formula & symmetry & system & method & remark & result \\
\hline
ZrNbTe4 & C2/m & - & HSEsol & - & computed band gap 0.00 eV \\
orthorhombic K2NaAlP2 & Ibam, orthorhombic & Ba on the K site, substituted fraction x = 1/8 & LDA & doubtful & net spin moment of the cell 0.001 μB; largest spin moment on one atom 0.000 μB \\
cubic gold & Fm-3m, cubic & - & LDA & - & density of states within about 0.4 eV of the Fermi level 0.290 states/eV per atom \\
tetragonal ordered Mg0.2Hg0.8Se & I-4m2, tetragonal & (100) surface plane, d_slab = 6.5 Å & N12-SX & - & computed band gap 1.36 eV \\
tetragonal ZrTi2Fe3 & P4/mmm, tetragonal & (110) surface plane, d_slab = 4.2 Å & r2SCAN & doubtful & work function 3.84 eV \\
MgScPtAu & F-43m & - & GAM & - & density of states within about 0.4 eV of the Fermi level 0.529 states/eV per atom \\
Fe5Ni4 & I4/mmm & Co substituting for Fe (next to 4 Fe and 8 Ni), 1 in 15 & r2SCAN & - & lattice constant a 7.481 Å; lattice constant c 3.631 Å; mean distance from the doped site to its 12 nearest neighbours 2.494 Å; change in volume per atom -0.261 % \\
CsKZnSn & P21/m & neutral Sn vacancy, 32-atom cell, from the pure elements & r2SCAN & - & defect formation energy 2.22 eV \\
tetragonal PdAg2 & I4/mmm, tetragonal & (001) surface plane, d_slab = 17.8 Å & r2SCAN & - & surface energy 1.05 J/m² \\
tetragonal AgZn2GaO4 & I-42m, tetragonal & (100) surface plane, d_slab = 7.2 Å & HISS & doubtful: it includes the strain energy of another functional's geometry & surface energy 1.31 J/m² \\
InGa3Sb2Bi2 & C2 & - & LDA & - & density of states within about 0.4 eV of the Fermi level 0.084 states/eV per atom \\
orthorhombic YAu3 & Pmmn, orthorhombic & - & HSE06 & - & density of states within about 0.4 eV of the Fermi level 0.298 states/eV per atom \\
orthorhombic VW3Se8 & Pmm2, orthorhombic & neutral vacancy on the W sublattice (site 3 of 3), simulation box of 24 atoms & SCAN+rVV10 & doubtful & net spin moment of the cell 1.677 μB \\
CdCrF6 & R-3 & - & PBEsol & - & largest spin moment on one atom 1.700 μB \\
tetragonal titanium monotelluride & P4/nmm, tetragonal & free-standing 2D crystal, 1-layer & LDA & - & computed band gap 0.00 eV \\
monoclinic MgRuO4 & P2/c, monoclinic & (001) surface plane, d_slab = 5.0 Å & PBEsol & - & work function 5.58 eV \\